LDA gives Pb substituting for Sc in a sheet of ScPS4 (1 in 6) a total spin magnetic moment of the cell of 0.999 Bohr magnetons and a largest atomic spin magnetic moment of 0.183 Bohr magnetons.
HSE gives the (10-10) facet of Ni3Pd (R-3m) (t_film = 4.4 Å) a theoretical band gap of 0.00 eV.
r2SCAN+rVV10 predicts that a 2D slab of NiSe6V2 (C2/m) (2-layer) has an electronic DOS in a window of about ±0.2 eV centered on the Fermi energy of 0.291 states/eV per atom.
HISS predicts that the (010) surface of EuI2 (P21/c) (8.1 Å film) has a net magnetic moment μ of 2.33 μB/atom.
GGA-PBEsol predicts that the (10-10) facet of La6RhSn2 (P-62m) (t_film = 22.0 Å) has a surface energy σ of 0.94 J m⁻².
GGA-PBEsol gives the (100) facet of CuMg3Pd (Cmcm) (t_film = 8.9 Å) an electron work function of 3.94 eV.
HSE gives the (11-20) facet of GeLaNi (P63/mmc) (t_film = 8.2 Å) an electronic DOS in a window of about ±0.2 eV centered on the Fermi energy of 0.834 states/eV per atom.
HSE gives the (100) facet of InMgNi (Pnma) (t_film = 8.5 Å) (remark: doubtful: it includes the strain energy of another functional's geometry) a surface energy σ of 1.15 J m⁻².
HSE06+D3(BJ) predicts that a neutral Te-on-S antisite in Hf3S2Se2Te2 (C2) (27-atom supercell) has a theoretical largest spacing between adjacent energy levels near the Fermi level of 0.647 eV and a theoretical ε(lowest unoccupied) − ε(highest occupied) of 0.647 eV.
optB86b-vdW predicts that a Zr-on-Ca substitution in Ca2RuZn3 (R-3m) (1 of 8 replaced) (remark: doubtful: it includes the strain energy of another functional's geometry) has a substitution energy E_sub of 0.12 eV.
SOGGA11 gives a Ca-on-Sn substitution in S2Sn (I41/amd) (1 of 8 replaced) a substitution energy E_sub of -0.31 eV.
SevenNet-l3i5 (machine-learned potential) gives Ag8GeS12Si3 (P1) an E_f of -0.34 eV per atom.
r²SCAN gives a neutral Cu vacancy in AuCu2InS4 (I-42m) (32-atom cell, from the pure elements) a formation enthalpy of 1.70 eV.
GGA-PBEsol predicts that BrI3Ra (P1) has an E_f of -1.36 eV per atom.
r2SCAN+D3(BJ)+SOC predicts that a neutral Se-on-Sn antisite (site 2 of 2) in Se10Sn2TaTi2 (P3m1) (45-atom supercell, referenced to the pure elements) (remark: doubtful: it includes the strain energy of another functional's geometry) has a formation enthalpy of 1.73 eV.
GGA-PBEsol predicts that a Ta-on-Ti substitution in a sheet of S2Ti (11.1% Ta-doped) has an electron work function of 5.65 eV.
BLYP predicts that Al5GaMn2 (Cmmm) has an electronic DOS in a window of about ±0.4 eV centered on the Fermi energy of 0.407 states/eV per atom, a spin polarisation of the electronic states near the Fermi level of 13.46 % and a largest atomic spin magnetic moment of 1.870 Bohr magnetons.
r2SCAN+SOC predicts that MoN6Ta2W3 (Cm) has an electronic DOS in a window of about ±0.4 eV centered on the Fermi energy of 0.447 states/eV per atom.
HISS predicts that Co2Ni5Pd2 (C2/m) (remark: doubtful: the cell isn't fully relaxed) has an electronic DOS in a window of about ±0.4 eV centered on the Fermi energy of 0.223 states/eV per atom, a spin polarisation of the electronic states near the Fermi level of -10.92 % and a largest atomic spin magnetic moment of 2.018 Bohr magnetons.
GGA-PBEsol predicts that a Zn-on-Co substitution in CoIrMn6 (P-6m2) (1 of 6 replaced) has an electronic DOS in a window of about ±0.4 eV centered on the Fermi energy of 1.061 states/eV per atom.
HSE predicts that the (10-10) facet of corundum-type In2S3 (t_film = 5.7 Å) has an ionization potential (IP) of 7.22 eV.
r²SCAN predicts that the (100) facet of Au3Pd2Sn2 (C2/m) (t_film = 13.8 Å) has an electronic DOS in a window of about ±0.2 eV centered on the Fermi energy of 0.247 states/eV per atom.
BEEF-vdW predicts that the (010) facet of CuPt5 (Cmmm) (t_film = 5.8 Å) has an electron work function of 5.90 eV.
LDA predicts that Al3MoRu4 (I4/mmm) has an electronic DOS in a window of about ±0.4 eV centered on the Fermi energy of 0.501 states/eV per atom.